DFT results

r2SCAN+rVV10 with HSE06 band edges run on Fm3̄m Al(100) on Cmc2₁ BaZnF₄(010) (remark: this method failed a lab check: a barrier's change between two metals on one substrate) finished: electron injection barrier = 0.781 eV, hole injection barrier = 6.39 eV
r2SCAN+rVV10 with HSE06 band edges run on I4/mmm In(001) on P4/nmm BaHCl(001) (remark: this method failed a lab check: a barrier's change between two metals on one substrate) finished: electron injection barrier = 1.87 eV, hole injection barrier = 2.56 eV
r2SCAN with HSE06 band edges run on BAs(110)–Mo interface (remark: this method failed a lab check: a barrier's change between two contacts on one III–V crystal; this method failed a lab check: a barrier's change between two nitrides or other such compounds on Si or Ge) finished: electron injection barrier = 1.37 eV, hole injection barrier = 0.395 eV
r2SCAN+rVV10 with HSE06 band edges run on Fm3̄m Ag(111) on P3̄m1 BaMg₂Sb₂(0001) (remark: this method failed a lab check: a barrier's change between two metals on one substrate) finished: electron injection barrier = 0.412 eV, hole injection barrier = 0.754 eV
r2SCAN+rVV10 with HSE06 band edges run on P213 CoSi(100) on Fm-3m KCl(100) (remark: this method failed a lab check: a barrier's change between two metals on one substrate) finished: electron injection barrier = 2.03 eV, hole injection barrier = 4.56 eV
r2SCAN+rVV10 with HSE06 band edges run on P63/mmc AlTi4N3(0001) on Fm-3m GeTe(100) (remark: this method failed a lab check: a barrier's change between two metals on one substrate) finished: electron injection barrier = 0.716 eV, hole injection barrier = -0.435 eV
r2SCAN+rVV10 with HSE06 band edges run on Pm3̄m PdCu₃(111) on P6₃mc BeO(101̄0) (remark: this method failed a lab check: a barrier's change between two metals on one substrate) finished: electron injection barrier = 5.22 eV, hole injection barrier = 4.38 eV
r2SCAN with HSE06 band edges run on Cr on CdTe(110) (remark: this method failed a lab check: a barrier's change between two contacts on one III–V crystal; this method failed a lab check: a barrier's change between two nitrides or other such compounds on Si or Ge) finished: electron injection barrier = -0.312 eV, hole injection barrier = 1.56 eV [expt.: Cr on CdTe: Schottky barrier for holes = 0.99 eV (single crystal, p-type, stoichiometric surface, cleaved or hydrogen heat treated)]
r2SCAN+rVV10 with HSE06 band edges run on HfO₂(001) (tetragonal zirconia structure) with a Cr(110) overlayer finished: electron injection barrier = 1.76 eV
r2SCAN+rVV10 with HSE06 band edges run on Fm-3m TiN(100) on R-3m RbLaSe2(10-14) (remark: this method failed a lab check: a barrier's change between two metals on one substrate) finished: electron injection barrier = 0.659 eV, hole injection barrier = 2.21 eV
r2SCAN+rVV10 with HSE06 band edges run on Fm3̄m Co₂MnGe(110) on P4̄m2 AlGaAs₂(100) [zincblende (110)] (remark: this method failed a lab check: a barrier's change between two metals on one substrate) finished: electron injection barrier = 0.475 eV, hole injection barrier = 1.28 eV
r2SCAN+rVV10 with HSE06 band edges run on LiTaO₃(101̄0) (lithium niobate structure) with an Os(0001) overlayer finished: electron injection barrier = 1.64 eV
r2SCAN with HSE06 band edges run on IrO2 on GaAs(110) (remark: this method failed a lab check: a barrier's change between two contacts on one III–V crystal; this method failed a lab check: a barrier's change between two nitrides or other such compounds on Si or Ge) finished: electron injection barrier = 0.260 eV, hole injection barrier = 0.965 eV
r2SCAN+rVV10 with HSE06 band edges run on Fm3̄m Pt(100) on Amm2 KNbO₃(100), fit 2 (remark: this method failed a lab check: a barrier's change between two metals on one substrate) finished: electron injection barrier = 0.442 eV, hole injection barrier = 2.85 eV
r2SCAN+rVV10 with HSE06 band edges run on Hf-terminated SrHfO₃(010) (orthorhombic perovskite structure) with a Hf(0001) overlayer finished: electron injection barrier = 1.57 eV
r2SCAN+rVV10 with HSE06 band edges run on Im3̄m Mo(110) on Pm3̄m KHgF₃(110) (remark: this method failed a lab check: a barrier's change between two metals on one substrate) finished: electron injection barrier = -0.109 eV, hole injection barrier = 2.28 eV
r2SCAN+rVV10 with HSE06 band edges run on Fm3̄m Ir(100) on C2/m Al₂O₃(100) (remark: this method failed a lab check: a barrier's change between two metals on one substrate) finished: electron injection barrier = 3.06 eV, hole injection barrier = 3.58 eV
r2SCAN+rVV10 with HSE06 band edges run on Im-3m Ta(100) on P21/c TaON(11-1) (remark: this method failed a lab check: a barrier's change between two metals on one substrate) finished: electron injection barrier = 0.378 eV, hole injection barrier = 2.70 eV
r2SCAN+rVV10 with HSE06 band edges run on Pm-3m FeRh(111) on P-3m1 Ge2Sb2Te5(0001) (remark: this method failed a lab check: a barrier's change between two metals on one substrate) finished: electron injection barrier = -0.114 eV, hole injection barrier = 0.446 eV
r2SCAN+rVV10 with HSE06 band edges run on P6₃/mmc C(0001) on R3̄m NaInSe₂(101̄4) (remark: this method failed a lab check: a barrier's change between two metals on one substrate) finished: electron injection barrier = 0.608 eV, hole injection barrier = 1.17 eV
r2SCAN+rVV10 with HSE06 band edges run on P63/mmc Hf(0001) on Fm-3m Cs2GeF6(111) (remark: this method failed a lab check: a barrier's change between two metals on one substrate) finished: electron injection barrier = 1.25 eV, hole injection barrier = 7.55 eV
r2SCAN+rVV10 with HSE06 band edges run on Fm3̄m Pd(110) on Pnma LaRhO₃(100) (remark: this method failed a lab check: a barrier's change between two metals on one substrate) finished: electron injection barrier = 1.15 eV, hole injection barrier = 0.992 eV
r2SCAN+rVV10 with HSE06 band edges run on Fm3̄m GdSb(100) on P3̄m1 HfS₂(0001) (remark: this method failed a lab check: a barrier's change between two metals on one substrate; 4f levels left out) finished: electron injection barrier = 0.238 eV, hole injection barrier = 1.61 eV
r2SCAN+rVV10 with HSE06 band edges run on Fm-3m Al(110) on Pnma LaFeO3(100) (remark: this method failed a lab check: a barrier's change between two metals on one substrate) finished: electron injection barrier = 1.10 eV, hole injection barrier = 2.56 eV